Within LDA, ordered Mg1.75Zn0.25Ge in No. 215 is found to have an atomic volume of 20.4 Å³/atom. ordered RbSe0.75S0.25 in No. 156 was studied in MACE-MPA-0 (machine-learned potential), where its atomic volume equals 39.0 Å³/atom. Cd5HgS4Se2 in No. 164 was studied in HISS, where its atomic volume equals 21.0 Å³/atom. ordered Sn0.5Ge0.4Si0.1 in No. 82 was studied in HSE03, where its atomic volume equals 28.6 Å³/atom. Within PET-OMat-S (machine-learned potential), KLi2Sb in No. 225 is found to have an atomic volume of 23.5 Å³/atom. ZnNi2Si2 in No. 139 was studied in PET-OMat-S (machine-learned potential), where its atomic volume equals 13.7 Å³/atom. Cl3F in No. 36 was studied in HSE06+D3, where its atomic volume equals 28.6 Å³/atom. Within HISS, Ti8Fe2ZnCd in No. 139 (-0.75% uniaxial strain parallel to [001]) is found to have an atomic volume of 15.5 Å³/atom. TaPd2P2 in No. 164 was studied in PET-OMat-S (machine-learned potential), where its atomic volume equals 15.9 Å³/atom. MgZn3Ge2O8 in No. 8 was studied in PBEsol, where its atomic volume equals 9.6 Å³/atom. Within AM05, Ag2ZnTiS4 in I-4 is found to have an atomic volume of 21.2 Å³/atom. Within r2SCAN+D3(BJ)-ATM, TlNbO4 in No. 30 is found to have an atomic volume of 12.8 Å³/atom.